First-principles data

Formula & Theory & Remark & Result \\
\hline
single-layer GaSe on a Re (0001) electrode & r2SCAN+rVV10 with HSE06 band edges & this method failed a lab check: a barrier's change between two contacts, against spectra & electron Schottky barrier 0.719 eV; hole Schottky barrier 2.27 eV \\
Y2C (0001) [R-3m]/WS2 (0001) [P63/mmc] & r2SCAN+rVV10 with HSE06 band edges & this method failed a lab check: a barrier's change between two metals on one substrate & electron Schottky barrier 0.813 eV; hole Schottky barrier 0.691 eV \\
V3Si on Si(001) & r2SCAN with HSE06 band edges & - & electron Schottky barrier 0.455 eV; hole Schottky barrier 0.664 eV \\
NbIr3 (110) [Pm-3m]/Ca3GeO (121) [Imma] & r2SCAN+rVV10 with HSE06 band edges & this method failed a lab check: a barrier's change between two metals on one substrate & electron Schottky barrier 0.750 eV; hole Schottky barrier -0.141 eV \\
Ta3B2 (110) [P4/mbm]/NdGaO3 (100) [Pnma] & r2SCAN+rVV10 with HSE06 band edges & this method failed a lab check: a barrier's change between two metals on one substrate; 4f levels left out & electron Schottky barrier 2.02 eV; hole Schottky barrier 3.66 eV \\
Pm-3m VRh3(110) on P2/c Lu2WO6(100), fit 2 & r2SCAN+rVV10 with HSE06 band edges & this method failed a lab check: a barrier's change between two metals on one substrate & electron Schottky barrier 0.699 eV; hole Schottky barrier 4.04 eV \\
Al (111) [Fm-3m]/SrBi2O4 (100) [C2/m] & r2SCAN+rVV10 with HSE06 band edges & this method failed a lab check: a barrier's change between two metals on one substrate & electron Schottky barrier 0.921 eV; hole Schottky barrier 2.61 eV \\
TiN (100) [Fm-3m]/CaIn2P2 (10-10) [P63/mmc], coincidence cell 2 & r2SCAN+rVV10 with HSE06 band edges & this method failed a lab check: a barrier's change between two metals on one substrate & electron Schottky barrier 1.30 eV; hole Schottky barrier -0.159 eV \\
Sc0.9Sr0.1O1.45/GaN insulator-semiconductor interface & r2SCAN with hybrid band edges & a learned potential made the glass; this method failed a lab check: barrier for electrons & Ec(insulator) - Ec(semiconductor) 1.74 eV \\
Rh on top of SiGe (110) & r2SCAN with HSE06 band edges & - & electron Schottky barrier 0.716 eV; hole Schottky barrier 0.319 eV \\
single-layer PdS2 on a Ta (110) electrode & r2SCAN+rVV10 with HSE06 band edges & the sheet didn't stay whole; this method failed a lab check: a barrier's change between two contacts, against spectra & electron Schottky barrier 1.32 eV; hole Schottky barrier 0.912 eV \\
Pd4S (001) [P-421c]/HfZrO4 (001) [P21] [ferroelectric hafnia (100)] & r2SCAN+rVV10 with HSE06 band edges & this method failed a lab check: a barrier's change between two metals on one substrate & electron Schottky barrier 2.05 eV; hole Schottky barrier 3.67 eV \\
monolayer antimonene on NiAl(110) & r2SCAN+rVV10 with HSE06 band edges & this method failed a lab check: a barrier's change between two contacts, against spectra & electron Schottky barrier 0.655 eV; hole Schottky barrier 0.814 eV \\
Fm-3m LaSe(100) on P-3m1 Pr2O2S(01-11) & r2SCAN+rVV10 with HSE06 band edges & this method failed a lab check: a barrier's change between two metals on one substrate; 4f levels left out & electron Schottky barrier 0.384 eV; hole Schottky barrier 3.49 eV \\
Y0.9In0.1O1.5/4H-SiC insulator-semiconductor interface & r2SCAN with hybrid band edges & a learned potential made the glass; this method failed a lab check: barrier for electrons & Ec(insulator) - Ec(semiconductor) 0.0270 eV \\
PtCoO2 (0001) [R-3m]/Li3As (0001) [P63/mmc] & r2SCAN+rVV10 with HSE06 band edges & this method failed a lab check: a barrier's change between two metals on one substrate & electron Schottky barrier 1.08 eV; hole Schottky barrier -0.00188 eV \\
Ti (0001) [P63/mmc]/Lu2SiO5 (11-1) [C2/c], coincidence cell 2 & r2SCAN+rVV10 with HSE06 band edges & this method failed a lab check: a barrier's change between two metals on one substrate & electron Schottky barrier 1.14 eV; hole Schottky barrier 5.37 eV \\
single-layer InSe on a Ta (111) electrode & r2SCAN+rVV10 with HSE06 band edges & the sheet didn't stay whole; this method failed a lab check: a barrier's change between two contacts, against spectra & electron Schottky barrier 1.10 eV; hole Schottky barrier 1.31 eV \\
Al0.7P0.3O1.8/GaN insulator-semiconductor interface & r2SCAN with hybrid band edges & a learned potential made the glass; this method failed a lab check: barrier for electrons & Ec(insulator) - Ec(semiconductor) 3.32 eV \\
Ag (111) [Fm-3m]/AgAlTe2 (101) [I-42d] & r2SCAN+rVV10 with HSE06 band edges & this method failed a lab check: a barrier's change between two metals on one substrate & electron Schottky barrier 1.05 eV; hole Schottky barrier 0.917 eV \\
P63/mmc Re(10-11) on P63mc ZnO(11-20) & r2SCAN+rVV10 with HSE06 band edges & this method failed a lab check: a barrier's change between two metals on one substrate & electron Schottky barrier 0.0283 eV; hole Schottky barrier 2.49 eV \\
Fe (110) coating on orthorhombic perovskite-structured LaScO3 (010) & r2SCAN+rVV10 with HSE06 band edges & - & electron Schottky barrier 2.61 eV \\
Ta2Se3 (10-1) [P21/m]/AlInN2 (010) [Pmc21] [wurtzite (10-10)] & r2SCAN+rVV10 with HSE06 band edges & this method failed a lab check: a barrier's change between two metals on one substrate & electron Schottky barrier 1.12 eV; hole Schottky barrier 1.39 eV \\
Na (110) coating on fluorite-structured BaF2 (111) & r2SCAN+rVV10 with HSE06 band edges & - & electron Schottky barrier 1.62 eV \\